Computed values

a-InGaZnO₄ at a low density of 4.75 g/cm³, O atom (neighbours Ga at 1.92 Å (which has 5 O), In at 2.08 Å (4 O), In at 2.10 Å (4 O); 2.61 Å from the defect) at interstitial H (charge -1; as H on metal; nearest metals Zn at 1.6 Å, In at 2.1 Å, Zn at 2.1 Å, Ga at 3.0 Å and In at 3.2 Å) by HSE06 on r2SCAN geometries (remark: such values missed their lab check; a learned potential made the glass; usually not the lowest form at this charge) → ¹⁷O quadrupole coupling constant (C_Q) 5.31 MHz, asymmetry parameter η of the electric field gradient tensor 0.14
a-InGaO (In:Ga = 2:1), O atom (bonded to 3 In at 2.08 to 2.11 Å), pristine structure from quench run 2 by LAK on r2SCAN geometries (remark: such values missed their lab check; a learned potential made the glass) → ¹⁷O quadrupole coupling constant (C_Q) 3.88 MHz
a-InGaO (In:Ga = 1:1), O atom (bonded to 4 In; 2.84 Å from the defect) at an O vacancy holding two H (charge 0; as two H on metals; the missing O was bonded to 1 In and 2 Ga; nearest metals Ga at 1.8 Å, In at 2.1 Å, Ga at 2.9 Å, Ga at 3.0 Å and Ga at 3.3 Å) by HSE06 on r2SCAN geometries (remark: such values missed their lab check; a learned potential made the glass; includes a lasting rearrangement of the glass) → ¹⁷O quadrupole coupling constant (C_Q) 1.96 MHz
amorphous In-Ga-Zn-O (In:Ga:Zn = 4:2:3), O atom (bonded to 2 In, 1 Ga and 1 Zn; 3.91 Å from the defect) at an O vacancy (charge 0; the missing O was bonded to 2 In and 1 Ga; nearest metals Ga at 1.6 Å, In at 1.8 Å, In at 1.9 Å, In at 3.1 Å and Ga at 3.3 Å) by LAK on r2SCAN geometries (remark: such values missed their lab check; a learned potential made the glass) → ¹⁷O quadrupole coupling constant (C_Q) 2.21 MHz
amorphous In-Ga-Zn oxide (In:Ga:Zn = 1:1:2), O atom (bonded to 2 In and 2 Zn at 2.03 to 2.20 Å), defect-free, quenched sample 4 by r2SCAN with semicore states (remark: such values missed their lab check; a learned potential made the glass; the sign means little, as η is near 1) → ¹⁷O quadrupole coupling constant (C_Q) -1.68 MHz
amorphous In-Ga-Zn-O (In:Ga:Zn = 2:2:1), O atom (bonded to 1 In, 1 Ga and 1 Zn; 2.97 Å from the defect) at interstitial H (charge -1; as H on metal; nearest metals Zn at 1.6 Å, In at 1.9 Å, In at 3.0 Å, Zn at 3.3 Å and Zn at 3.3 Å) by r²SCAN (remark: such values missed their lab check; a learned potential made the glass; usually not the lowest form at this charge; includes a lasting rearrangement of the glass) → ¹⁷O quadrupole coupling constant (C_Q) 3.88 MHz, asymmetry parameter η of the electric field gradient tensor 0.58
amorphous Ga2O3, O atom (bonded to 3 Ga at 1.85 to 1.90 Å) (the higher in coupling of 2 such), defect-free, quenched sample 3 by r²SCAN (remark: such values missed their lab check; a learned potential made the glass) → ¹⁷O quadrupole coupling constant (C_Q) 5.25 MHz, asymmetry parameter η of the electric field gradient tensor 0.23
amorphous In-Ga-Zn oxide (In:Ga:Zn = 10:1:1), O atom (bonded to 3 In; 3.19 Å from the defect) at an O vacancy holding one H (charge +1; as H on metal; the missing O was bonded to 3 In and 1 Zn; nearest metals In at 2.1 Å, In at 2.2 Å, Zn at 2.4 Å, In at 2.8 Å and In at 3.4 Å) by r²SCAN (remark: such values missed their lab check; a learned potential made the glass) → ¹⁷O quadrupole coupling constant (C_Q) 4.93 MHz, asymmetry parameter η of the electric field gradient tensor 0.41
amorphous In-Ga-Zn-O (In:Ga:Zn = 1:3:2), O atom (bonded to 2 Ga and 1 Zn; 2.68 Å from the defect) at an O vacancy holding one H (charge +1; as H on metal; the missing O was bonded to 1 In and 2 Ga; nearest metals Ga at 1.9 Å, Ga at 1.9 Å, In at 2.7 Å, Zn at 3.4 Å and In at 3.5 Å) by r²SCAN (remark: such values missed their lab check; a learned potential made the glass) → ¹⁷O quadrupole coupling constant (C_Q) 4.41 MHz, asymmetry parameter η of the electric field gradient tensor 0.78
amorphous In-Ga-Zn-O (In:Ga:Zn = 3:1:2), O atom (bonded to 2 In and 1 Ga at 1.83 to 2.43 Å), pristine structure from quench run 3 by r2SCAN with semicore states (remark: such values missed their lab check; a learned potential made the glass) → ¹⁷O quadrupole coupling constant (C_Q) 6.14 MHz